DFT results

With SevenNet-0 (machine-learned potential), we obtain for Co3NiCu in R3m a B0 of 218 GPa.

Calculations on SnGe2SiO8 in Immm (+1.5% strain applied along the [001] axis) with SevenNet-0 (machine-learned potential) yield a total energy per atom referenced to zero strain of 2.202 meV atom⁻¹ and a longitudinal stress in uniaxial tension (+) or compression (−) of 4.605 GPa.